{"formula": "monolayer GaSe-type AlSe on a polar monolayer of CuInP2Se6", "case": "√3×√3 on 1×1 cells, rotated by 30°, the polar layer strained to fit", "xc": "r2SCAN+rVV10", "remark": "not checked against measurements", "biaxial strain of the CuInP2Se6 layer [%]": 1.00, "magnitude of the electrostatic potential step across a lone CuInP2Se6 layer on this lattice [V]": 0.373, "biaxial strain of the GaSe-type AlSe layer [%]": 0.00}